Calculated properties

crystal & symmetry & system & theory & remark & result \\
\hline
diamond cubic silicon & Fd$\bar{3}$m & substitutional Y, charge 0, spin 1/2, about C1 symmetry, nucleus: Si with 3 Si at 2.30 to 2.34 Å and 1 Y at 2.70 Å, 5.12 Å from the atom with the most spin & r2SCAN on HSE06 geometries & sensitive to the k-mesh & Voronoi atomic spin population ρ 0.088 electrons \\
alpha-quartz SiO2 & P3221 & Mg on Si's site next to N on O's site, charge 0, spin 1/2, about C1 symmetry, nucleus: Si with 3 O at 1.59 to 1.62 Å and 1 N at 1.79 Å, 1.79 Å from the atom with the most spin & PBEsol on HSE06 geometries & - & Voronoi atomic spin population ρ 0.015 electrons \\
tetragonal hafnium orthosilicate (HfSiO$_4$) & I4$_1$/amd & substitutional N on the O site complexed with an O vacancy, charge 0, spin 1/2, about Cs symmetry, nucleus: Si with 4 O at 1.63 to 1.65 Å, 5.5 Å from the atom with the most spin & HSE06 & this charge is never the stable one & Voronoi atomic spin population ρ 0.003 electrons; net s-electron spin within the atom's projector augmented-wave sphere 0.001 electrons; PAW-sphere p spin population of the atom 0.001 electrons; d contribution to the site's PAW-sphere spin magnetisation 0.001 electrons \\
4H-silicon carbide & P6$_3$mc & substitutional Mg on the Si site, 4H polytype, charge +1, spin 3/2, on the quasi-cubic site of Si, about C3v symmetry, nucleus: Si with 4 C at 1.86 to 1.90 Å, 1.86 Å from the atom with the most spin, mean of 6 alike & HSE06 & - & Voronoi atomic spin population ρ 0.004 electrons; net s-electron spin within the atom's projector augmented-wave sphere -0.003 electrons; PAW-sphere p spin population of the atom -0.005 electrons; d contribution to the site's PAW-sphere spin magnetisation 0.009 electrons \\